[r2SCAN+rVV10] AlSiCN (space group Pmm2, orthorhombic): volume per atom = 10.4 Å3/atom
[r2SCAN] (321) Re₂Be surface (space group I4/mcm, tetragonal): surface energy γ = 3.89 J/m^2
[G0W0 from r2SCAN] tetragonal AgGaS₂: smallest direct quasiparticle gap from G0W0 on top of r2SCAN = 2.39 eV, difference between the direct and fundamental band gaps (G0W0 from r2SCAN) = 0.00 eV; vs experiment: band gap 2.7 eV (chalcopyrite, 298 K)
[the RPA on the volume (on r2SCAN's orbitals)] Y₂HfO₅ (space group Cmcm, orthorhombic): volume in the random-phase approximation = 15.44 Å3/atom
[r2SCAN] BaNd₂Mn₂O₇ (space group I4/mmm, tetragonal): volume per atom = 13.0 Å3/atom
[r2SCAN+U] Ca₆Co₃RuO₁₂ (space group R32, rhombohedral): theoretical Eg = 0.67 eV
[r2SCAN] SrCa(O₂)₂ (space group C2/m, monoclinic): formation energy = -2.08 eV atom⁻¹
[r2SCAN, harmonic] wolframite-type ScNbO₄ (space group P2/c, monoclinic): lowest Γ-point optical phonon frequency (r2SCAN, negative if imaginary) = 140 cm⁻¹, highest Γ-point phonon frequency without LO-TO splitting (r2SCAN) = 821 cm⁻¹, DFT (r2SCAN) frequency of the lowest-lying period-doubling lattice mode (imaginary taken as negative) = 60 cm⁻¹, largest-magnitude imaginary frequency in the r2SCAN phonon spectrum (shown as negative, 0 if none) = 0 cm⁻¹, highest phonon frequency calculated with r2SCAN = 850 cm⁻¹, average phonon frequency ⟨ω⟩ calculated with r2SCAN = 380 cm⁻¹
[r2SCAN+rVV10] hexagonal antiperovskite Ba3SbN (space group P63/mmc): calculated density = 5.59 g/cm^3, E_compound − E_competing phases = -138 meV atom⁻¹, cohesive energy = 3.99 eV atom⁻¹
[r2SCAN] TiFePd₆ (space group P4/mmm, tetragonal): calculated density = 10.56 g/cm^3, E_compound − E_competing phases = 2 meV atom⁻¹, cohesive energy = 4.66 eV atom⁻¹, total density of states (TDOS) at EF = 0.37 per eV per atom
[r2SCAN] K3Li3P2 (space group P3m1): net spin moment = 0.00 Bohr magnetons per atom
[r2SCAN+rVV10] KCl5 (space group P-1), (120) surface: surface energy γ = 0.18 J/m^2
[r2SCAN] (0001) Al₂CS surface (space group R3̄m, rhombohedral): surface energy γ = 0.03 J/m^2
[r2SCAN] CaCo2Ge2 (space group I4/mmm), (105) surface: WF = 3.63 eV
[the Wannier-Mott model (on r2SCAN's masses and permittivity)] MgAl2GeN4 (space group Pmn21) (remark: by the Wannier-Mott model): theoretical excitonic binding energy entering the optical bandgap = 0.14 eV
[r2SCAN] Fe₈Co₂Cu (space group C2/m, monoclinic): formation energy = -0.03 eV atom⁻¹